Crystal  Symmetry  Case  Theory  Remark  Result
amorphous GaZnO_x (Ga/Zn = 1/5)  -  O vacancy holding one H (charge 0; as H on metal; the missing O was bonded to 1 Ga and 3 Zn; nearest metals Ga at 1.7 Å, Zn at 2.0 Å, Zn at 2.0 Å, Zn at 2.2 Å and Zn at 3.1 Å)  HSE06 on r²SCAN geometries  not checked against measurements; a learned potential made the glass; this form is never the stable one in HSE06  standard deviation of the full EPR spectrum due to In, Ga and H hyperfine splittings 64.4 mT; RMS field spread σ_B of the whole In, Ga and H EPR hyperfine pattern about its center of gravity (largest single-nucleus contribution excluded) 1.4 mT; spin-density participation ratio normalised to a cell of about 150 atoms 0.045
aqueous-phase conversion of [Si(C6H4O2)2(OH)]⁻ to [Si(C6H4O2)2(OH)2]²⁻ that consumes H2O and liberates H⁺  -  ligand, in any protonation state: catecholate  ωB97M-V/SMD//B3LYP-D4 with 12 explicit outer waters  this method missed its lab check; the method's mean absolute error on like measurements is 1.6 log units  −log K_a at 25 °C 6.3; ΔG° of reaction at 25 °C 35.9 kJ mol⁻¹
AsH3 adsorbate on a bare β-Ga2O3(010) slab  -  coverage 0.73 per nm², reacted: split into AsH2 (on Ga) and H (on O), 1 As-H bond opened  ωB97M-V//r²SCAN+rVV10  not checked against measurements; the surface is metastable, as it has a lower form; other products may be lower  adsorption energy with surface reaction, referenced to the gas-phase molecule (exothermic negative) -2.34 eV
reaction Ru(acac)* → Ru(CH3C(O)CHC(CH2)O)* + H* on Ru(0001)  -  acac: acetylacetonate  RPBE//rev-vdW-DF2  this method puts whole depositions too far uphill  ΔE_r (each adsorbed species calculated separately) 0.11 eV
InP  -  point defect Nb_In, q = +2, defect density 1×10²⁰ cm⁻³, without phonon-carrier scattering  r²SCAN + T-matrix and Boltzmann transport  this method missed its lab check on dopants that give free carriers; the defect's scattering is probably a little low  300 K lattice thermal conductivity with phonon MFPs boundary-limited to 20 nm 3.58 W/(m·K); 300 K lattice thermal conductivity with phonon MFPs boundary-limited to 100 nm 7.62 W/(m·K); 300 K lattice thermal conductivity with phonon MFPs boundary-limited to 1000 nm 14.8 W/(m·K)
*MoO(CH2CHCHCH2) → *Mo(CH2CHCHCH2) + *O over Mo(110)  -  -  r²SCAN+rVV10//rev-vdW-DF2  this method puts whole depositions too far uphill; close to its periodic image, so may depend on the cell's size  ΔE_r (each adsorbed species calculated separately) 0.03 eV
La-doped HfO2/SiO2 on Si(001)  -  model's 12 Si atoms bonded to four O in the amorphous SiO2 on the channel's lower face in a stack  PBEsol on HSE06 geometries  atoms' shifts narrowly missed their lab check; one small model of the interface; the frozen core made Si's shifts 12% too large in test molecules; includes this model's interface dipole  ⟨ΔE_B⟩ of Si 2p (initial state, zero at the mean line inside the Si) 1.35 eV; lowest initial-state Si 2p BE shift with respect to the average line position in the Si interior 0.65 eV; upper end of the range of initial-state Si 2p BE shifts from the mean line inside the Si 1.75 eV
amorphous InGaO_x (In/Ga = 1/5)  -  H atom (neighbours Ga at 1.88 Å (which has 3 O), In at 2.38 Å (5 O); nearest O at 2.54 and 2.55 Å; H at 0.936 Å) at an O vacancy holding two H (charge +1; as H2; the missing O was bonded to 1 In and 2 Ga; nearest metals Ga at 1.9 Å, Ga at 2.2 Å, In at 2.4 Å, Ga at 3.3 Å and Ga at 3.6 Å)  LAK on r²SCAN geometries  a learned potential made the glass; this form is never the stable one in HSE06  site-projected s spin magnetisation (PAW sphere) 0.071 electrons
NaCl-type ScSb  -  r²SCAN geometry  hybrid DFT (HSE06)  without dispersion, so weakly bound layers or chains may lie too far apart  areal ballistic conductance for transport normal to the (001) plane 0.129 ×10¹⁵ S/m²; areal ballistic conductance for transport normal to the (110) plane 0.132 ×10¹⁵ S/m²; areal ballistic conductance for transport normal to the (111) plane 0.135 ×10¹⁵ S/m²
Si atom at the Mo/Ta coincidence interface with Mo(110) ∥ bcc Ta(110)  -  1 solute per 0.63 nm², 9:8 surface unit cell match, twist angle 19.5°, Ta strain 1.1% and 1.1%  DFT (r2SCAN)  this method missed its lab check; an idealized interface, with no sites tried inside the Ta; an atom of the conductor has entered the other material  Rice-Wang embrittlement energy per solute atom, signed negative for embrittlers and positive for cohesion enhancers, solute ending up on the Mo fracture surface -0.57 eV; ΔW_sep (solute on the Mo fracture surface) -0.14 J/m^2
polar orthorhombic (Pca21) HfO2 with La on 12.5% of the cation sites and Ta on 12.5% of the cation sites  -  zero stress, single Hf24La4Ta4O64 SQS cell, homogeneous polarization switching with polar and spacer layers interchanged  DFT-LDA  not checked against measurements; the polar phase is strongly distorted  reaction energy of polarization switching, E_final − E_initial, without dopant rearrangement -11.1 meV per formula unit; spontaneous polarization P_s (half the switched charge along c) 53.0 μC/cm2
brookite-type TiO2 in which cerium replaces 2 of the titanium atoms in 8 formula units  -  one quasi-random cell, stress-free, space group Pc  r²SCAN+rVV10  not checked against measurements; the brookite cell's phonons weren't tested  length of the shortest cell axis 5.298 Å; median cell edge length 5.622 Å; maximum cell edge length, max(a, b, c) 9.692 Å; V per formula unit 36.08 Å^3; largest atomic shift from an ideal position 0.36 Å
SiHCl3 adsorbed on a bare anatase TiO2(101) slab  -  intact molecule, surface coverage 0.86 nm^-2  r²SCAN+rVV10  at best metastable, as a reacted form is lower in r2SCAN+rVV10  minimum Cl-Ti distance between adsorbate Cl and surface Ti 2.97 Å; largest change in Si-Cl bond length on adsorption 0.024 Å; largest change in Si-H bond length on adsorption -0.006 Å
gaseous PtCl3  -  name: platinum trichloride  r²SCAN-D4//ωB97X-D3(BJ)  not checked against measurements  vertical IP 9.90 eV; first adiabatic ionization energy 9.65 eV; E(neutral) − E(anion) with both at the neutral equilibrium geometry 3.65 eV; electron affinity E(optimized neutral) − E(optimized anion) 3.82 eV; negative-ion vertical detachment energy 3.90 eV
gas-phase dissociative ionization e⁻ + GaCl2(OMe) → GaCl(OMe)⁺ + Cl + 2 e⁻  -  -  CCSD(T)//ωB97X-D3(BJ)  not checked against measurements  thermodynamic threshold (T = 0 K) 12.00 eV
a-SiO2 with OH coverage of 4.1 nm⁻²  -  N atom (in C4H12N2Sn; bonded to 2 C and Sn; accepting an H bond from O) of the adsorbed product of the step O-H* + O-Sn(NMe2)3* → (O)2Sn(NMe2)2* + HNMe2 (earlier: Sn(NMe2)4 binds at O-H and loses NMe2 as HNMe2), at a coverage of 0.69/nm²  HSE06 ΔSCF on r²SCAN+rVV10 geometries  its lab check passed, but had no case like this; one small patch, and a learned potential made the glass; the surface is metastable, as it has a lower form; the product may have lower forms  N 1s core-level binding energy (CLBE, from the surface's pre-adsorption vacuum level, aligned to one measured peak) 405.00 eV
gas-phase RhH(CO)2 fragmentation yielding RhH(CO) and CO  -  -  ωB97M-V//ωB97X-D3(BJ)  not checked against measurements  bond dissociation energy D_0 1.52 eV
gas-phase dissociation TaCl5(NCMe)⁻ → TaCl5⁻ + MeCN  -  NCMe: acetonitrile  ωB97M-V//ωB97X-D3(BJ)  not checked against measurements  reaction energy for dissociation at 0 K 0.37 eV
amorphous oxide with a metal composition of In:Ga:Zn = 5:1:3  -  O atom (bonded to 4 In; 3.73 Å from the defect) at an O vacancy holding two H (charge +2; as one H on metal and a hydroxyl; the missing O was bonded to 3 In and 1 Zn; nearest metals In at 2.0 Å, In at 2.5 Å, In at 2.6 Å, Zn at 2.6 Å and In at 3.6 Å)  DFT (r2SCAN)  such values missed their lab check; a learned potential made the glass  ¹⁷O quadrupolar coupling constant C_Q 2.41 MHz; η (EFG) 0.46
4H-SiC  P63mc, No. 186  point defect Er_Si, 4H, Si(k) site, q = -1  DFT (PBEsol)  from a small supercell, whose images affect the defect strongly  nearest-neighbor Er–C distance (3 C atoms) 2.17 Å; longitudinal force constant Φ_L(Er–C) for the 3 C atoms nearest to Er 13.4 eV/Å²; Er–C distance (4th nearest C atom) 2.21 Å; Er–C stretching force constant for the 4th nearest C atom 11.4 eV/Å²
amorphous InGaZnO4  -  O atom (bonded to 3 In and 1 Zn; 3.12 Å from the defect) at interstitial H (charge +1; as a hydroxyl; nearest metals Ga at 2.4 Å, Ga at 2.5 Å, In at 2.5 Å, In at 2.6 Å and Zn at 3.3 Å)  HSE06 on r²SCAN geometries  such values missed their lab check; a learned potential made the glass  ¹⁷O quadrupolar coupling constant C_Q 2.99 MHz
Ti(N(CH3)2)2Cl2 adsorbed on Al-terminated Al3Ti(110)  -  -  optB88-vdW//rev-vdW-DF2  the same calculation in rev-vdW-DF2 missed its lab check on binding energies  Gibbs adsorption energy within the harmonic approximation at 200 °C and 10 Pa -0.46 eV; Gibbs adsorption energy within the harmonic approximation at 300 °C and 10 Pa -0.11 eV; Gibbs adsorption energy within the harmonic approximation at 400 °C and 10 Pa 0.25 eV
Ir(CO)2(a) → Ir(CO)(a) + CO(a) on the iridium (211) surface  -  -  harmonic transition-state theory on RPBE//rev-vdW-DF2  -  log10 k_fwd (s⁻¹) at 200 °C 12.4; log10 k_fwd (s⁻¹) at 300 °C 12.5; log10 k_fwd (s⁻¹) at 400 °C 12.5; log10 of the reverse rate constant in s⁻¹ at 300 °C, per site at unit coverages 7.9
a-HfO2 with OH coverage of 6.7 nm⁻²  -  O atom (in Cl2HHfO; bonded to H and Hf, and to Hf of the surface; accepting an H bond from O) of the adsorbed product of the step O-HfCl3* + H2O → O-HfCl2(OH)* + HCl (earlier: HfCl4 binds at O-H and loses Cl as HCl), at a coverage of 0.84/nm²  r²SCAN on r²SCAN+rVV10 geometries  one small patch, and a learned potential made the glass; the product may have lower forms  initial-state Bader charge of O (no core hole) -1.32 e; QTAIM charge of O in the presence of the core hole, including the hole's charge -0.85 e; screening electrons gained by the adsorbate with the core hole (Bader count, which overstates charge transfer) 0.22
gas-phase reaction InMe2(OSiMe3) → InMe2 + OSiMe3  -  -  a collision-limit estimate on r²SCAN-D4//PBE0-D3(BJ)  not checked against measurements  log10 of an upper bound on the high-pressure rate constant in s⁻¹ at 200 °C -23.6; log10 of an upper bound on the high-pressure rate constant in s⁻¹ at 300 °C -16.0; log10 of an upper bound on the high-pressure rate constant in s⁻¹ at 400 °C -10.8
a 4-atom Ru cluster on monolayer WSe2  -  unreacted with the surface  DFT (PBEsol)  the same calculation in r2SCAN+rVV10 missed its lab check  energy of the heaped or upright form less the flat-lying form -1.17 eV
cleavage of iodine from surface-bound SiI3OH, with SiI2OH and I both staying adsorbed, on tetragonal MoSi2(112) terminated by silicon  -  -  harmonic transition-state theory on r²SCAN+rVV10//rev-vdW-DF2  the same calculation in rev-vdW-DF2 missed its lab check on barriers  log10 k_fwd (s⁻¹) at 200 °C 8.2; log10 k_fwd (s⁻¹) at 300 °C 9.1; log10 k_fwd (s⁻¹) at 400 °C 9.7; log10 of the reverse rate constant in s⁻¹ at 300 °C, per site at unit coverages -5.5; log10 of the reaction probability per incident gas molecule at 300 °C -1.7
gas-phase reaction PI3 → PI2 + I  -  -  a collision-limit estimate on r²SCAN-D4//PBE0-D3(BJ)  not checked against measurements  log10 of an upper bound on the high-pressure rate constant in s⁻¹ at 200 °C -2.3; log10 of an upper bound on the high-pressure rate constant in s⁻¹ at 300 °C 1.1; log10 of an upper bound on the high-pressure rate constant in s⁻¹ at 400 °C 3.4
gas-phase protolysis Rh(C2H4)2Cp + HI → Rh(C2H4)2I + CpH  -  -  transition-state theory with Eckart tunneling on r²SCAN-D4//ωB97X-D3(BJ)  the same calculation in ωB97M-V missed its lab check on rates  log₁₀[k_∞(100 °C)/(cm³ molec⁻¹ s⁻¹)] -20.9; log₁₀[k_∞(200 °C)/(cm³ molec⁻¹ s⁻¹)] -19.4; log₁₀[k_∞(300 °C)/(cm³ molec⁻¹ s⁻¹)] -18.5; log₁₀[k_∞(400 °C)/(cm³ molec⁻¹ s⁻¹)] -17.8
clean CoSi2(111) surface with Si–Co–Si trilayer termination  -  Cl atom (in CH3Cl2Si; bonded to Si) of reacted SiMeCl3 (split into CH3Cl2Si (on Co and Si) and Cl (on Co and Si)), at a coverage of 0.91/nm²  PBEsol ΔSCF on r²SCAN+rVV10 geometries  not checked against measurements; other products may be lower  core-level Cl 2p3/2 binding-energy shift (relative to Cl bonded to Si in gaseous SiMeCl3, after adding the adsorbate-free surface's work function) -2.21 eV
the gas-phase dissociative ionization e⁻ + NbOF3 → NbOF2 + F⁺ + 2 e⁻  -  -  ωB97M-V//ωB97X-D3(BJ)  not checked against measurements  thermodynamic threshold (T = 0 K) 23.61 eV
an isolated pair of neutral Co and I atoms  -  lowest electronic state found, relative to the separate atoms  scalar-relativistic ωB97M-V  not checked against measurements  pair potential V(r) at r = 1.3 Å 41.37 eV; pair potential V(r) at r = 1.4 Å 26.13 eV; pair potential V(r) at r = 1.5 Å 16.16 eV; pair potential V(r) at r = 1.6 Å 9.431 eV; pair potential V(r) at r = 1.8 Å 1.991 eV; pair potential V(r) at r = 2 Å -1.195 eV